Simulation summary

[PBEsol on HSE06 geometries] monoclinic ZrO₂, Cd at the Zr position (Cd_Zr), charge -1, spin 1/2, about C1 symmetry, nucleus: Cd with 7 O at 2.16 to 2.48 Å, part of the defect, 2.48 Å from the atom with the most spin (remark: this charge is never the stable one; the isotropic part lacks core polarization): isotropic hyperfine parameter a(¹¹¹Cd) = 95.1 MHz, anisotropic ¹¹¹Cd hyperfine coupling constant b (A∥ = a + 2b) = -13.6 MHz